compound & space group & system & functional & remark & result \\
\hline
acid dissociation equilibrium [Ti(OH)(H$_{2}$O)$_{5}$]³⁺ ⇌ [TiO(H$_{2}$O)$_{5}$]²⁺ + H⁺ in water & - & - & ωB97M-V/SMD//B3LYP-D4 with no outer waters and a literature proton hydration energy & this method missed its lab check; the method's mean absolute error on like measurements is 4.1 log units & pKa at 25 °C -18.2; standard Gibbs energy of reaction at 25 °C -103.9 kJ/mol \\
InGaZnO$_{4}$ & P2/m, no. 10 & indium-on-gallium antisite defect (InGa), cation-ordered supercell, global-minimum configuration found per charge state & r²SCAN & not checked against measurements & relaxation volume (charge 0) 8.8 Å³; slope of the formation energy with tensile biaxial strain in the (001) plane (charge 0) -63 meV/%; slope of the formation energy with tensile strain under uniaxial stress along [100] (charge 0) -11 meV/% \\
amorphous HfO2 with 6.7 OH per nm² & - & C atom (bonded to 3 H and C; one of 3 alike) of intact adsorbed NEt3, coverage 0.84 per nm² & PBEsol ΔSCF on r2SCAN+rVV10 geometries & its lab check passed, but had no case like this; one small patch, and a learned potential made the glass & core-level C 1s binding energy (from the vacuum level of the adsorbate-free surface, calibrated to one measured line) 289.57 eV \\
hydroxylated m-ZrO$_{2}$($\bar{1}$11) with 4.5 bridging OH/nm² & - & reaction O-H* + Ru(tmm)(CO)3 → O-Ru(CO)3(tmm·H)* (Ru(tmm)(CO)3 = tricarbonyl(trimethylenemethane)ruthenium) at a full inhibitor layer of bis(dimethylamino)dimethylsilane (bound by SiMe2(NMe2)2 + H* → SiC4H12N* + C2H7N; 2.3 per nm²), 1.33 nm² periodic slab, gas held at 10 Pa & transition-state theory on HSE06-D3(BJ)//r2SCAN+rVV10 & not checked against measurements; from a constrained structure, not a true saddle; other bonds change too; the final products' energy is unknown; the reference layer relaxed to a lower form; with estimated vibrations & log10 of the net rate per site in s⁻¹, ignoring competing reactions (150 °C) -48.1; log10 of the net rate per site in s⁻¹, ignoring competing reactions (250 °C) -39.0; log10 of the net rate per site in s⁻¹, ignoring competing reactions (350 °C) -32.8 \\
isolated neutral Li–S atom pair & - & head-on approach along the lowest potential curve found, at the stated c.m. energy & scalar-relativistic MP2 & not checked against measurements; less sure, as one determinant describes the pair poorly & distance of closest approach (at 1000 eV) 0.2217 Å \\
gaseous CoCp(CO)2 & - & name: dicarbonyl(cyclopentadienyl)cobalt & ωB97M-V//ωB97X-D3(BJ) & unsure, as CCSD(T) disagrees; the double hybrid and the other functionals disagree; may be wrong, to judge by measurements & adiabatic ionization energy 6.85 eV \\
β-Ga2O3 (C2/m) with Cl on 5.56% of the O sites (3.2×10²¹ cm⁻³) & - & periodic array of neutral dopants, site beside 3 Ga (1 of them tetrahedral), at the undoped r2SCAN lattice, no spin-orbit coupling & TASK on r2SCAN geometries & not checked against measurements & Fermi level above the conduction band edge (undoped host with as many electrons in jellium) 1.837 eV \\
bare (110) face of W & - & one impact of a neutral 50 eV Ar atom, incident along the normal, on a line that passes 0.87 Å from W at the top and 0.84 Å from W 2.1 Å below the top, slab at 0 K & r2SCAN molecular dynamics & one trajectory, not a mean & kinetic energy of the atoms that stay (at the run's end, after 373 fs) 5.45 eV; gain in potential energy (at the run's end, after 373 fs) 7.21 eV; energy carried off by the damping that stands for the surrounding solid (at the run's end, after 373 fs) 10.99 eV \\
As dangling bond (backed by one Al, one Ga and one In) near the interface of Al$_{2}$O$_{3}$ on As-terminated In$_{0.5}$Ga$_{0.5}$As(001) & - & 1.0 Å into the In0.5Ga0.5As from interface 2, the lower As-terminated (001) face of In0.5Ga0.5As against Al2O3, total charge +1, reaction: As-H → bare As + H in a nearby bond & HISS + transition-state theory with a kT/h prefactor & one path at one site in one model; the bonds that change differ from those named; an end point may not be fully relaxed; more than one step, with one saddle converged; the products have a lower arrangement; not checked against measurements & log10 of the zero-point-corrected reverse rate per second (at 125 °C) 4.1; log10 of the zero-point-corrected reverse rate per second (at 400 °C) 7.9 \\
CN adsorbed on the Al/Rh-terminated RhAl(110) surface & - & - & rev-vdW-DF2 & - & net Bader charge on the adsorbate -0.88 e; work function change on adsorption (one adsorbate per 1.01 nm²) 0.22 eV; highest harmonic wavenumber of the adsorbate 1815 cm-1 \\
Si-terminated tetragonal MoSi$_{2}$(112) with one Mo atom 1.1 Å below the surface replaced by Hf & - & - & RPBE on rescaled rev-vdW-DF2 geometries & the same calculation in rev-vdW-DF2 missed its lab check on pure metals & substitution energy (Hf taken from solid Hf, Mo returned to solid Mo) 0.49 eV; segregation energy (from the like site 5.0 Å deep, negative if this site is favored) -0.72 eV \\
Mo & Im-3m & in tension along [110], other stresses relaxed & r²SCAN & - & lowest phonon frequency (over a small supercell's wavevectors without the translations, negative if imaginary, at 15% tensile strain) 2.62 THz; lowest phonon frequency (over a small supercell's wavevectors without the translations, negative if imaginary, at 20% tensile strain) 0.46 THz \\
PtPb$_{2}$ & I4/mcm, no. 140 & cell and coordinates from the r²SCAN meta-GGA & LAK + Boltzmann transport with a constant relaxation time & the same calculation in r2SCAN missed its lab check on Hall coefficients for a constant mean free path; the mean Hall coefficient's sign depends on the scattering that is assumed & ordinary weak-field Hall coefficient at 295 K (negative if electron-like) (field along a) 0.068 ×10⁻¹⁰ m³/C; ordinary weak-field Hall coefficient at 295 K (negative if electron-like) (field along c) -1.50 ×10⁻¹⁰ m³/C; ordinary weak-field Hall coefficient at 295 K (negative if electron-like) (averaged over directions) -0.455 ×10⁻¹⁰ m³/C \\
rutile TiO$_{2}$ & P4$_{2}$/mnm, no. 136 & interstitial tantalum (Ta$_{i}$) & r2SCAN with HSE06 band edges & a lower state may be missing; the guest may have taken a host atom's site; a further charge may be stable & highest stable charge 5 e \\
Al-doped rutile TiO$_{2}$ with 2 Al replacing Ti and 1 O vacancy per 8 formula units & - & lowest arrangement found, (101) film at 0% biaxial strain, space group Cm, the ideal rutile cell's axes & PBEsol & not checked against measurements & lattice constant a 4.549 Å; lattice constant b 4.549 Å; lattice constant c 2.948 Å; volume per formula unit 30.48 Å³; largest deviation of a cell angle from 90° 1.9 degrees \\
B-Ta$_{2}$O$_{5}$ & - & substitutional tungsten on the tantalum site (WTa), atoms exchanged with reservoirs of the pure elements & rev-vdW-DF2 with HSE06 band edges & not checked against measurements & formation energy with Fermi level in mid gap 1.99 eV; most stable charge with Fermi level in mid gap 1 e \\
HCl* on Cl-precovered Ir(111), 6.8 Cl nm⁻² & - & A = 1.03 nm² & RPBE//rev-vdW-DF2 & the same calculation in rev-vdW-DF2 missed its lab check on clean surfaces; an adsorbed state may be short-lived; it binds differently on the clean surface & change in adsorption energy from the clean surface (positive if weaker) -0.18 eV \\
methylated a-SiO$_{2}$ representing SiOCH, with surface densities of 2.8 nm⁻² for Si-CH$_{3}$ and 1.4 nm⁻² for OH & - & reaction OctSH → C8H17S* + H* (by S-H scission, opening one of the surface's Si-O bonds; OctSH = 1-octanethiol), supercell area of 2.90 nm² & r2SCAN+rVV10 & one patch of a glass that a learned potential made; the slab may have a lower form & length of the new H-O bond in the product 0.97 Å; length of the new S-Si bond in the product 2.11 Å \\
cubic BAs & - & substitutional nitrogen on the arsenic site (NAs), charge q = 0, n$_{def}$ = 1×10²⁰ cm⁻³ & HSE06 (partly with r2SCAN force constants) + T-matrix and Boltzmann transport & the same calculation in r2SCAN missed its lab check & mean phonon-defect scattering rate from the force-constant change alone (1.5 THz) 0.022 ns⁻¹; mean phonon-defect scattering rate from the force-constant change alone (2 THz) 0.072 ns⁻¹; mean phonon-defect scattering rate from the force-constant change alone (3 THz) 0.54 ns⁻¹; mean phonon-defect scattering rate from the force-constant change alone (4 THz) 2.7 ns⁻¹; mean phonon-defect scattering rate from the force-constant change alone (6 THz) 28 ns⁻¹; mean phonon-defect scattering rate from the force-constant change alone (8 THz) 72 ns⁻¹ \\
reaction Si(CH3)2(N(C(CH3)(NCH3))(CH3))* → Me-amd* + Si(CH3)2* on Ru(0001) & - & Me-amd: N,N'-dimethylacetamidinate & r2SCAN+rVV10//rev-vdW-DF2 & not checked against measurements & reaction energy (each species adsorbed separately) -0.22 eV \\
Si$_{2}$N$_{2}$O in non-crystalline form & - & one Ar atom, bottleneck in one glass model, ring made of 5 Si, 4 N and 1 O atoms, centred 2.05 Å from the nearest unperturbed host atom, closest guest–host contact Ar–Si at 2.43 Å & r2SCAN on r2SCAN+rVV10 geometries & not checked against measurements; a learned potential made the glass & barrier to permeation (highest point of the easiest path through the glass, relative to the free gas) 5.13 eV; barrier to diffusion (highest point of the easiest path through the glass, relative to the lowest site) 4.33 eV \\
aqueous Si-O scission with H$_{3}$PO$_{4}$ as the etching species (Si(OH)F$_{2}$-OSiH$_{3}$ cluster for SiO$_{2}$) & - & explicit solvation by 3 further H2O, 1 mol dm⁻³ etchant, by an associative mechanism & ωB97M-V/C-PCM//B3LYP-D4 & this method missed its lab check & Gibbs energy barrier at 25 °C (largest rise from the reactants or any minimum reached first) 54.3 kJ/mol; log10 of the Eyring rate per bond in s⁻¹ (25 °C, 1 mol/L of etchant) 3.3 \\
polar orthorhombic (Pca21) ZrO$_{2}$ with Ce on 6.25% of the cation sites & - & (001) film, biaxial strain ε = -2%, one Zr$_{30}$Ce$_{2}$O$_{64}$ quasirandom cell, lowest-lying unconstrained +P to −P path found, 32 f.u. & r2SCAN+rVV10 & - & volume per cation site (at the transition state) 33.50 Å³; calculated band gap (at the transition state) 2.58 eV \\
adlayer of chd on Al-terminated RuAl(100) & - & 1.07 nm² cell, chd: 1,3-cyclohexadiene & r2SCAN+rVV10//rev-vdW-DF2 & not checked against measurements; a forced packing, past saturation & mean adsorption energy per adsorbate (negative if bound) (3.7 per nm²) -0.86 eV \\